Task: estimate the DFT-HSE06 result for the vacancy-Al pair (V_O–Al_Hf) in ferroelectric orthorhombic hafnium oxide (charge +2, spin 1/2, on the O site with 4 Hf at a mean 2.18 Å, about C1 symmetry, nucleus: Hf with 7 O at 2.04 to 2.50 Å, 2.5 Å from the atom with the most spin) (remark: the electron may be partly the host's own; the isotropic part lacks core polarization).
Answer: isotropic ¹⁷⁷Hf hyperfine coupling a -8.32 MHz and axial ¹⁷⁷Hf hyperfine coupling b (A∥ = a + 2b) 0.33 MHz